Q: What does r2SCAN give for Pt5 Te1 Y1 (P4/mmm) (remark: doubtful: two programs disagree under PBEsol)?
A: The c is 7.774 Å.